Task: estimate the PBEsol result for Na replacing Rb (NaRb) in triclinic RbICl (P-1, no. 2) (on 1 of 10 sublattice sites).
Answer: cell length a 4.517 Å, unit cell dimension b 4.542 Å, length of lattice vector c 11.58 Å, mean distance between the dopant and its 5 nearest neighbours 2.889 Å and relative change in volume per atom -2.685 %

Task: estimate the r2SCAN result for hexagonal Mg₃Y₃AgCuZn (P-6, no. 174).
Answer: cell length a 7.536 Å and length of lattice vector c 4.119 Å